Computed values

Within transition-state theory on rev-vdW-DF2//r2SCAN+rVV10, the reaction C6H5S* + H2 → PhSH + H* at a full inhibitor layer of benzenethiol (bound by PhSH → C6H5S* + ½ H2; 2.8 per nm²) on bare TiN(100) surface (1.78 nm² surface unit cell, gas-phase pressure of 10 Pa) (remark: r2SCAN+rVV10 missed its lab check on layers' densities and losses; other bonds change too) is found to have an Ea,des of the gaseous product at 250 °C (Arrhenius) of 1.27 eV and a log10(k_des/s⁻¹) of the gaseous product at 250 °C of 5.8.

Within transition-state theory on optB88-vdW//r2SCAN+rVV10, the reaction Hf(NMe2)4 → C8H23HfN4* + H* (by C-H scission; Hf(NMe2)4 = tetrakis(dimethylamido)hafnium) at a full inhibitor layer of pinacolborane (bound by HBpin → BC6H12O2* + ½ H2; 2.7 per nm²) on clean (110) facet of W (1.48 nm² surface unit cell, gas-phase pressure of 10 Pa) (remark: not checked against measurements; a product has no bond to the surface, and might desorb; assumes that the H is carried off; with estimated vibrations) is found to have a log10 of the site-normalised net rate (s⁻¹) at 150 °C, parallel reactions not considered of -21.5, a log10 of the site-normalised net rate (s⁻¹) at 250 °C, parallel reactions not considered of -18.7 and a log10 of the site-normalised net rate (s⁻¹) at 350 °C, parallel reactions not considered of -16.7.

Dicarbonyl(cyclopentadienyl)(ethyl)ruthenium adsorbed on a full inhibitor layer of acetic acid (bound by AcOH + OH* → C2H3O2* + H2O; 3.4 per nm²) on amorphous SiO2 with 4.1 OH per nm² (1.45 nm² cell) was studied in HSE06-D3(BJ)//r2SCAN+rVV10 (remark: not checked against measurements; one patch of a glass that a learned potential made; the slab has a lower form), where its adsorption energy for molecular (undissociated) adsorption, negative if favorable equals -0.75 eV.

The reaction Mo(MeCp)(CO)2(NO) → Mo(CO)2(NO)* + MeCp* (Mo(MeCp)(CO)2(NO) = dicarbonyl(methylcyclopentadienyl)(nitrosyl)molybdenum) on a-WO3 with 4.1 OH/nm² (W native oxide model) (in-plane cell area 1.46 nm²) was studied in rev-vdW-DF2//r2SCAN+rVV10 (remark: not checked against measurements; one patch of a glass that a learned potential made), where its reaction energy to the adsorbed products, relative to the separated reactants equals 0.47 eV.

Within transition-state theory on rev-vdW-DF2//r2SCAN+rVV10, H2 adsorbed on a full inhibitor layer of butanoic acid (bound by nPrCOOH → C4H7O2* + ½ H2; 6.1 per nm²) on clean (111) facet of Cu (1.48 nm² surface unit cell, gas-phase pressure of 10 Pa) (remark: r2SCAN+rVV10 missed its lab check on layers' densities and losses) is found to have a log10 of the equilibrium fractional coverage by the intact molecule at 250 °C, ignoring reactions of -10.9.

MoO2Cl2 adsorbed on a full inhibitor layer of (dimethylamino)trimethylsilane (bound by SiMe3(NMe2) + H* → SiC3H9* + C2H7N; 3.1 per nm²) on (-111) facet of monoclinic HfO2 bearing 2.3 terminal and 2.3 bridging hydroxyl (OH) groups per square nanometer (1.31 nm² surface unit cell, gas-phase pressure of 10 Pa) was studied in transition-state theory on optB88-vdW//r2SCAN+rVV10 (remark: not checked against measurements; with estimated vibrations), where its log10 of the equilibrium fractional coverage by the intact molecule at 400 °C, ignoring reactions equals -9.9.

Within transition-state theory on r2SCAN+rVV10, the reaction Ru(acac)3 → Ru(acac)2* + acac* (Ru(acac)3 = tris(acetylacetonato)ruthenium) at a full inhibitor layer of butanethiol (bound by BuSH → C4H9S* + ½ H2; 5.7 per nm²), less one molecule per cell, on clean (0001) facet of Ru (1.57 nm² surface unit cell, gas-phase pressure of 10 Pa) (remark: not checked against measurements; a structure isn't fully relaxed; a surface atom is drawn up, over an unknown barrier; from a constrained structure, not a true saddle; the final products' energy is unknown; with estimated vibrations) is found to have a log10 of the site-normalised net rate (s⁻¹) at 150 °C, parallel reactions not considered of -71.3, a log10 of the site-normalised net rate (s⁻¹) at 250 °C, parallel reactions not considered of -59.1 and a log10 of the site-normalised net rate (s⁻¹) at 350 °C, parallel reactions not considered of -50.8.

Within r2SCAN+rVV10, the reaction Si(NCO)4 → Si(NCO)3* + NCO* at a full inhibitor layer of butanethiol (bound by BuSH → C4H9S* + ½ H2; 5.9 per nm²) on clean (110) facet of Mo (in-plane cell area 1.54 nm²) (remark: the inhibitors move aside, over an unknown barrier) is found to have a TS bond length of the reacting Si–N pair of 2.02 Å and a TS bond length of the reacting N–Mo pair of 2.30 Å.

Within ωB97M-V//r2SCAN+rVV10, GaCl3 adsorbed on a full inhibitor layer of aniline (bound by aniline + OH* → C6H6N* + H2O; 4.5 per nm²) on amorphous Al2O3 with 7.2 OH per nm² (1.11 nm² cell) (remark: not checked against measurements; one patch of a glass that a learned potential made; the slab has a lower form) is found to have an adsorption energy for molecular (undissociated) adsorption, negative if favorable of -0.57 eV.

Within optB88-vdW//r2SCAN+rVV10, H2 adsorbed on a-TiO2/O-MoH(C5H5)2* with 4.1 OH nm⁻², formed via O-H* + MoCp2H2 → O-MoH(C5H5)2* + H2 (in-plane cell area 1.46 nm²) (remark: not checked against measurements; one patch of a glass that a learned potential made) is found to have an adsorption energy for molecular (undissociated) adsorption, negative if favorable of -0.12 eV.

The reaction O-H* + Ru(C6H6)(chd) → O-Ru(C6H6)(chd·H)* (Ru(C6H6)(chd) = (benzene)(1,3-cyclohexadiene)ruthenium) on OH- and NH-terminated β-Si3N4(0001) (6.0 OH/nm², 6.0 NH/nm²) (1.50 nm² surface unit cell, gas-phase pressure of 10 Pa) was studied in transition-state theory on ωB97M-V//r2SCAN+rVV10 (remark: r2SCAN+rVV10 missed its lab check on sticking probabilities; a lower path may exist; the product can fall back, so it assumes a further step that takes 1 s; the saddle may be that of another motion; the slab has a lower form), where its log10 of the site-normalised net rate (s⁻¹) at 150 °C, parallel reactions not considered equals -13.1, its log10 of the site-normalised net rate (s⁻¹) at 250 °C, parallel reactions not considered equals -13.5, its log10 of the site-normalised net rate (s⁻¹) at 350 °C, parallel reactions not considered equals -13.7 and its log10 of the site-normalised net rate (s⁻¹) at 450 °C, parallel reactions not considered equals -13.9.

The reaction Si-H* + MoOCl4 → Si-MoOCl3* + HCl on Si(110):H with one Si–H bond per top-layer atom (1.25 nm² surface unit cell, gas-phase pressure of 10 Pa) was studied in transition-state theory on r2SCAN+rVV10 (remark: not checked against measurements), where its Ea,des of the gaseous product at 250 °C (Arrhenius) equals 0.15 eV, its log10 of the attempt frequency for desorption of the volatile product in s⁻¹ at 250 °C equals 14.1 and its log10(k_des/s⁻¹) of the gaseous product at 250 °C equals 12.7.